Computed values

1. the reaction CH2OH* → HCHO* + H* on Ru(10-15): RPBE//rev-vdW-DF2 (remark: not checked against measurements) reaction energy (each species adsorbed separately) -0.50 eV